Computed values

[r2SCAN] Bi0.5Sb0.5O2 (#15), statistically disordered mixed crystal: mixing enthalpy = 2.6 meV atom⁻¹, Ω (regular solution model) = 0.031 eV per shared site, crystal density = 8.02 g cm⁻³, (V − V_Vegard)/V_Vegard = 0.4 %
[r2SCAN with HSE06 band edges] BaGe2 (#62), substitutional boron on the germanium site, site 8d at 0.19 0.06 0.65, in the growth that favours it most: formation energy (EF = Eg/2) = 2.37 eV